DFT results

r2SCAN run on Lu2Si2O7 (P43212) finished: valence-band separation Ev1 − Ev2 = 0.00 eV